First-principles data

formula & space group & functional & remark & formation energy referenced to the P1 phases of Sb$_4$S$_3$Te$_3$ and Sb$_4$Se$_3$Te$_3$ [meV per atom] \\
\hline
ordered Sb$_2$SeS$_{0.5}$Te$_{1.5}$ & P1, triclinic & HSE06+D3(BJ) & doubtful: it includes the strain energy of another functional's geometry & 1.127 \\